Calculations on a thin (110)-oriented layer of Ni₂Sc₃Mg₂ (about 11 Å thick (on the ordered crystal's own axes), with In for the outermost Mg) with DFT (r2SCAN) (remark: doubtful) yield a work function φ of 3.93 eV.
Calculations on a (100) slab of tetragonal In₄SbTe₃ [I4/mmm] (6.1 Å film) with DFT (r2SCAN) yield a work function φ of 4.54 eV.
Calculations on the (110) surface of CaMgGa2 [Fm-3m] (9.8 Å film) with SG4 yield a work function φ of 3.23 eV.
With DFT (r2SCAN), we obtain for a (110) slab of tetragonal La₂Sr [I4/mmm] (7.9 Å film) a work function φ of 2.67 eV.
Calculations on the (100) surface of Co3Si [I4/mmm] (3.5 Å film) with DFT-PBEsol yield a work function φ of 4.81 eV.
With hybrid DFT (HSE06), we obtain for a (101) slab of tetragonal Rh₂Ta [I4₁/amd] (7.6 Å film) a work function φ of 4.26 eV.
Calculations on the (100) surface of AgCu2Al2 [P4/mbm] (10.7 Å film) with DFT-PBEsol yield a work function φ of 4.50 eV.
Calculations on a (100) slab of tetragonal Cu₂CeSi₂ [I4/mmm] (8.1 Å film) with DFT (LDA) yield a work function φ of 4.13 eV.
Calculations on a thin (100)-oriented layer of Al₂Cu₄Ag (about 8 Å thick (on the ordered crystal's own axes), with Rh for the outermost Ag) with HISS yield a work function φ of 4.32 eV.
With DFT (r2SCAN), we obtain for a (101) slab of tetragonal AlAgLa₄ [P4/mmm] (10.9 Å film) a work function φ of 2.53 eV.
Calculations on a (100) slab of tetragonal Ti₂Sc₂Ge₂N [I4/mmm] (10.0 Å film) with DFT (r2SCAN) yield a work function φ of 3.68 eV.
With hybrid DFT (HSE06), we obtain for a (112̄0) slab of rhombohedral ScYLa₂ [R3m] (7.0 Å film) a work function φ of 2.84 eV.
With TASK, we obtain for a (001) slab of tetragonal RhIr₂ [I4₁/amd] (11.4 Å film) a work function φ of 5.04 eV.
Calculations on a (0001) slab of rhombohedral Al₄Pt₂Rh [R3̄m] (13.7 Å film) with TM yield a work function φ of 4.23 eV.
With DFT (LDA), we obtain for a (112̄0) slab of rhombohedral ZnAgAu₂ [R3̄m] (5.8 Å film) a work function φ of 4.52 eV.
Calculations on the (0001) surface of Ta3C2 [R-3c] (9.9 Å film) with DFT-PBEsol yield a work function φ of 5.07 eV.